Compound & Symmetry & System & Theory & Remark & Result \\
\hline
HfV2O6 & C2/m & (110) surface, 9.7 Å film & DFT-PBEsol & - & net spin moment 0.22 μB/atom \\
Mg2ScSn3 & Cmmm & (010) surface, 7.1 Å film & DFT (LDA) & - & surface energy σ 0.57 J m⁻² \\
AgSc$_5$Se$_8$ & I-4m2 & Lu replacing Sc (4-fold site), substitution level 1/10 & PET-OMAD-S+D3(BJ) (machine-learned potential) & - & energy of substitution 0.18 eV \\
Hf$_6$N$_7$Zr & C2/m & neutral Zr antisite on the Hf site (site 3 of 3), periodic cell with 42 atoms & DFT (r2SCAN) & - & average outward movement of the atoms coordinating the defect site 0.041 Å; largest host-atom relaxation distance 0.043 Å \\
ε-MoO$_3$ & - & In replacing Mo, substitution level 1/8 & r²SCAN+rVV10 & - & lattice parameter a 3.923 Å; unit cell dimension b 3.689 Å; c 7.089 Å; average bond length at the dopant site (4 nearest neighbors) 2.091 Å; relative change in mean atomic volume 0.691 % \\
InGaSeTe & P63mc & - & MS1 & - & orientationally averaged effective hole mass (harmonic average) 0.262 m_0 \\
O$_3$SiZn & Ibam & Sn replacing Si, substitution level 1/12 & hybrid DFT (HSE06) & - & calculated widest DOS gap near the Fermi level E$_F$ 4.902 eV; calculated ε(lowest unoccupied) − ε(highest occupied) 4.902 eV \\
Sn2Si5C6Ge & R3m & N substituting for C (site 4 of 6), 1 in 18 & hybrid DFT (HSE06) & - & N(E) within ~0.4 eV of E$_F$ 0.105 states/eV per atom \\
BaBi$_2$O$_4$ & C2/m & two-dimensional structure, layer count 2 & TASK & - & electron affinity 0.62 eV \\
CrHf$_2$Mn$_3$ & R-3m & - & TM & doubtful & N(E) within ~0.4 eV of E$_F$ 0.842 states/eV per atom; spin polarisation of the electronic states near the Fermi level 23.44 %; largest single-site spin moment (m$_{max}$) 1.281 Bohr magnetons \\
AlAu$_6$Pd$_2$ & - & (100) thin film, ~14 Å thick, indexed on the ordered crystal's axes & hybrid DFT (HSE06) & - & N(E) within ~0.2 eV of E$_F$ 0.271 states/eV per atom \\
Ba$_2$PtSi & Amm2 & Ge replacing Si, substitution level 1/8 & hybrid DFT (HSE06) & - & N(E) within ~0.4 eV of E$_F$ 0.437 states/eV per atom \\
Cr$_2$Nb & I4$_1$/amd & - & LAK & - & N(E) within ~0.4 eV of E$_F$ 0.955 states/eV per atom \\
CsP$_2$RbZn$_2$ & P-3m1 & (11-20) facet, d$_{slab}$ = 4.1 Å & r²SCAN+D3(BJ)-ATM & - & electron affinity 1.28 eV \\
B1 AsIn & - & Br replacing As, substitution level 1/16 & r²SCAN+SOC & doubtful & N(E) within ~0.4 eV of E$_F$ 0.455 states/eV per atom \\
Au2SbTe & R-3m & (11-20) surface, 4.0 Å film & DFT (LDA) & doubtful & N(E) within ~0.2 eV of E$_F$ 0.436 states/eV per atom \\